First-principles data

r2SCAN+rVV10 run on GaC in C2 finished: average volume per atom = 13.8 Å^3/atom